Simulation summary

r2SCAN meta-GGA gives Al₅NbNiRu₅ [I4̄m2, #119] an electronic density of states near the Fermi level (within about 0.4 eV) of 0.424 states/eV per atom, a Hill-averaged shear modulus GH of 118.7 GPa, an aggregate Young's modulus Y (VRH) of 301.5 GPa, a c11 of 378.9 GPa, a c12 of 128.6 GPa and a c13 of 146.2 GPa.